1. AlGaNi₂Si in P3m1: r²SCAN density ρ 6.22 g/cc, decomposition energy (negative if stable) 12 meV per atom, E<sub>coh</sub> per atom 4.58 eV per atom, DOS at the Fermi level 0.24 per eV per atom
2. Zn(NH2)2 in I-42d: r²SCAN density ρ 2.41 g/cc, E<sub>coh</sub> per atom 3.26 eV per atom; vs measured: Zn(NH2)2 (phase not stated): density = 2.13 g/cm³ (powder, 298 K, amorphous)